Simulation summary

With DFT (PBEsol), we obtain for a lithium-on-zinc substitution (Li_Zn) (8-fold site) in Ca3Zn4 (space group C2/m) (1 out of 20) a D(E) averaged from about 0.4 eV below to about 0.4 eV above E_F of 0.690 states/eV per atom.

With DFT-LDA, we obtain for Hf3ZrC2N2 (space group P4mm) (remark: doubtful) a D(E) averaged from about 0.4 eV below to about 0.4 eV above E_F of 0.186 states/eV per atom.

Calculations on a silver-on-gold substitution (Ag_Au) (4-fold site) in BaAu2GaSi (space group Cmme) (1 out of 12) with BEEF-vdW yield a D(E) averaged from about 0.4 eV below to about 0.4 eV above E_F of 0.505 states/eV per atom.

With DFT (r2SCAN), we obtain for a scandium-on-yttrium substitution (Sc_Y) in YIrZn (space group P31m) (1 out of 9) a D(E) averaged from about 0.4 eV below to about 0.4 eV above E_F of 0.452 states/eV per atom.

With r2SCAN+rVV10, we obtain for a neutral vacancy on the manganese sublattice (V_Mn) in Mn2ZnC (space group P63/mmc) (simulation box of 32 atoms) a D(E) averaged from about 0.4 eV below to about 0.4 eV above E_F of 0.398 states/eV per atom, a spin polarization ratio near the Fermi energy of -31.26 %, a total magnetization of the cell of 35.15 Bohr magnetons and a maximum local spin moment of 2.615 Bohr magnetons.

With HSE12s, we obtain for an iron-on-tantalum substitution (Fe_Ta) in TaMoS4 (space group R3m) (1 out of 4) a D(E) averaged from about 0.4 eV below to about 0.4 eV above E_F of 0.133 states/eV per atom.

Calculations on an arsenic-on-selenium substitution (As_Se) (next to 1 Mo and 2 Nb) in NbMo3S6Se2 (space group Pm) (1 out of 4) with GFN1-xTB (tight binding) yield a D(E) averaged from about 0.4 eV below to about 0.4 eV above E_F of 0.457 states/eV per atom.

With DFT (PBEsol), we obtain for Ti6NO (space group P-31c) a D(E) averaged from about 0.4 eV below to about 0.4 eV above E_F of 0.740 states/eV per atom, a G_Hill of 94.12 GPa, a modulus of elasticity (Hill average) of 236.7 GPa, an elastic stiffness c11 of 282.7 GPa, an elastic stiffness c12 of 98.73 GPa and an elastic stiffness c13 of 92.38 GPa.

Calculations on a neutral vacancy on the lanthanum sublattice (V_La) (10-fold site) in La5Pd5Zn2 (space group C2/m) (simulation box of 36 atoms) with DFT (r2SCAN) yield a D(E) averaged from about 0.4 eV below to about 0.4 eV above E_F of 0.666 states/eV per atom.

With hybrid DFT (HSE06), we obtain for NbCo4Ni (space group F-43m) a D(E) averaged from about 0.4 eV below to about 0.4 eV above E_F of 0.519 states/eV per atom, a spin polarization ratio near the Fermi energy of -47.59 % and a maximum local spin moment of 2.106 Bohr magnetons.

Calculations on a boron-on-beryllium substitution (B_Be) in BeAg2SnSe4 (space group I-42m) (1 out of 4) with DFT (PBEsol) yield a D(E) averaged from about 0.4 eV below to about 0.4 eV above E_F of 0.208 states/eV per atom.

With DFT (PBEsol), we obtain for Ge substituting for C (next to 1 Hf, 2 Nb and 3 Ta) in HfTa2Nb2C5 (space group C2/m) (1 in 15) a D(E) averaged from about 0.4 eV below to about 0.4 eV above E_F of 0.327 states/eV per atom.

With r2SCAN-L, we obtain for Y6CSe5 (space group C2/m) a D(E) averaged from about 0.4 eV below to about 0.4 eV above E_F of 0.418 states/eV per atom.

Calculations on the neutral calcium self-interstitial (Ca_i) in BaCaCu2Si2 (space group P-3m1) (simulation box of 24 atoms) with DFT (r2SCAN) yield a D(E) averaged from about 0.4 eV below to about 0.4 eV above E_F of 0.468 states/eV per atom.

Calculations on Ta3Mo5 (space group Im-3m) with DFT (PBEsol) yield a D(E) averaged from about 0.4 eV below to about 0.4 eV above E_F of 0.555 states/eV per atom, a G_Hill of 101.0 GPa, a modulus of elasticity (Hill average) of 267.9 GPa, an elastic stiffness c11 of 443.2 GPa, an elastic stiffness c12 of 162.7 GPa and an elastic stiffness c44 of 80.91 GPa.

With SOGGA, we obtain for Au substituting for Cu (site 2 of 2) in Cu3In (space group I4/mmm) (1 in 24) a D(E) averaged from about 0.4 eV below to about 0.4 eV above E_F of 0.281 states/eV per atom.

With BEEF-vdW, we obtain for a germanium-on-silicon substitution (Ge_Si) in Nb4AlSiC2 (space group P-6m2) (1 out of 4) a D(E) averaged from about 0.4 eV below to about 0.4 eV above E_F of 0.404 states/eV per atom.

Calculations on a neutral vacancy on the rhodium sublattice (V_Rh) in ZrRhZnIn (space group F-43m) (simulation box of 32 atoms) with r2SCAN+SOC yield a D(E) averaged from about 0.4 eV below to about 0.4 eV above E_F of 0.389 states/eV per atom.

With HSE03, we obtain for a neutral vacancy on the silver sublattice (V_Ag) (site 5 of 7) in Ag7Al3 (space group P1) (simulation box of 30 atoms) a D(E) averaged from about 0.4 eV below to about 0.4 eV above E_F of 0.252 states/eV per atom.

With v2-sregTM, we obtain for a platinum-on-nickel substitution (Pt_Ni) in Ni3In2Se2 (space group R-3m) (1 out of 12) a D(E) averaged from about 0.4 eV below to about 0.4 eV above E_F of 0.494 states/eV per atom.

With AM05, we obtain for a neutral O vacancy in Zr4O (space group Pm-3m) (40-atom cell) a D(E) averaged from about 0.4 eV below to about 0.4 eV above E_F of 0.919 states/eV per atom.

Calculations on UB2 (space group P6/mmm) with r2SCAN-L yield a D(E) averaged from about 0.4 eV below to about 0.4 eV above E_F of 1.035 states/eV per atom.

With hybrid DFT (HSE06), we obtain for a neutral vacancy on the calcium sublattice (V_Ca) in CaYNi2As2 (space group P-3m1) (simulation box of 24 atoms) a D(E) averaged from about 0.4 eV below to about 0.4 eV above E_F of 0.359 states/eV per atom.

With DFT (r2SCAN), we obtain for a bromine-on-sulfur substitution (Br_S) in Y4PSe2S (space group P2/m) (1 out of 4) a D(E) averaged from about 0.4 eV below to about 0.4 eV above E_F of 0.382 states/eV per atom.

Calculations on a neutral germanium antisite on the tellurium site (Ge_Te) (next to 2 Ag, 1 Ge and 3 Sn) in Ag2Sn3GeTe6 (space group P-1) (simulation box of 36 atoms) with hybrid DFT (HSE06) yield a D(E) averaged from about 0.4 eV below to about 0.4 eV above E_F of 0.294 states/eV per atom.

With r2SCAN+D3(BJ), we obtain for a neutral silver antisite on the copper site (Ag_Cu) (next to 6 Ag and 6 Cu) in Ag2Cu3 (space group P42/m) (simulation box of 30 atoms) a D(E) averaged from about 0.4 eV below to about 0.4 eV above E_F of 0.265 states/eV per atom.

With DFT (PBEsol), we obtain for RbEuS2 (space group R-3m) a D(E) averaged from about 0.4 eV below to about 0.4 eV above E_F of 1.346 states/eV per atom, a spin polarization ratio near the Fermi energy of 97.66 % and a maximum local spin moment of 6.345 Bohr magnetons.

Calculations on a neutral antimony antisite on the thallium site (Sb_Tl) in TlInSb4 (space group P6/mmm) (simulation box of 36 atoms) with DFT (r2SCAN) yield a D(E) averaged from about 0.4 eV below to about 0.4 eV above E_F of 0.478 states/eV per atom.

With TM, we obtain for a neutral vacancy on the molybdenum sublattice (V_Mo) in Nb2MoCN2 (space group P3m1) (simulation box of 24 atoms) a D(E) averaged from about 0.4 eV below to about 0.4 eV above E_F of 0.388 states/eV per atom.

Calculations on Ba2CaMg3 (space group P4/mmm) with DFT (PBEsol) yield a D(E) averaged from about 0.4 eV below to about 0.4 eV above E_F of 0.913 states/eV per atom, a G_Hill of 12.57 GPa, a modulus of elasticity (Hill average) of 31.14 GPa, an elastic stiffness c11 of 26.35 GPa, an elastic stiffness c12 of 16.05 GPa and an elastic stiffness c13 of 15.92 GPa.

With DFT (PBEsol), we obtain for a gallium-on-tin substitution (Ga_Sn) in Ca3Al4Sn2 (space group P31m) (1 out of 6) a D(E) averaged from about 0.4 eV below to about 0.4 eV above E_F of 0.340 states/eV per atom.

Calculations on a boron-on-nitrogen substitution (B_N) (site 2 of 2) in Hf7TiC6N2 (space group Cm) (1 out of 4) with DFT (r2SCAN) yield a D(E) averaged from about 0.4 eV below to about 0.4 eV above E_F of 0.140 states/eV per atom.